Computed values

At the r2SCAN level, Co4CuRhTi2 (P4/mmm) (pressurized to 10 GPa) (remark: doubtful) shows a magnetic moment of 0.5 μB per atom.
According to r2SCAN, FeO6ZnZr2 (R3) has a magnetic moment of 0.4 μB per atom.
At the LDA level, Mn3Ga (P63/mmc) (at 6 GPa) (remark: not the ground state) shows a magnetic moment of 0.5 μB per atom. Experimentally, Mn3Ga (D0_22, I4/mmm) at ambient pressure has a saturation moment per atom of 0.1 μB.
At the PBEsol level, Mn6Si3Ge (R3m) shows a magnetic moment of 0.6 μB per atom.
According to HSE06, MgMn2Hg2Te5 (Cm) has a magnetic moment of 1.0 μB per atom.
According to SCAN, Br2CuH4O4Pb2 (P4mm) has a magnetic moment of 0.1 μB per atom.
According to PBEsol0, KCrTeO6 (P312) (at 5 GPa) has a magnetic moment of 0.1 μB per atom.
According to r2SCAN, InNi4 (Immm) (alternating spin-up and spin-down (110) planes) has a magnetic moment of 0.0 μB per atom.
At the HISS level, Fe2Ni3Pd3 (Pmmm) (-3% equibiaxial strain in (001), other strain components zero) shows a magnetic moment of 1.2 μB per atom.
At the BLYP level, Cr3Rh13 (Amm2) (pressurized to 16 GPa) shows a magnetic moment of 0.1 μB per atom.
At the PBEsol+SOC level, As2MnNiSr (I-4m2) shows a magnetic moment of 0.6 μB per atom.
According to PBEsol, CuAl2-type FeGe2 (+1.5% shear deformation between [110] and [001]) has a magnetic moment of 0.4 μB per atom.
At the HSE06 level, Fe7Ge (I4/mmm) shows a magnetic moment of 2.5 μB per atom.
At the HISS level, MgNi8 (I4/mmm) shows a magnetic moment of 0.7 μB per atom.
According to r2SCAN, FeMn (Cmmm) (remark: doubtful: it relaxed to a cell whose proportions differ from the given one's by over 8%) has a magnetic moment of 1.1 μB per atom.
According to r2SCAN, BeMgMn2Te4 (Cm) (uniaxial strain ε = +1.5% along [010]) has a magnetic moment of 0.0 μB per atom.